Computed values

- O3-NaFeO₂, (112̄0) face, film thickness 6.1 Å: DFT (PBE) (remark: not the ground state; doubtful) DOS near EF (about ±0.2 eV) 0.258 states/eV per atom
- In₂O₃ (R3m), neutral O vacancy defect (VO) (site 3 of 3), supercell of 35 atoms, under oxygen-rich conditions: PBEsol+D3 defect formation energy 3.36 eV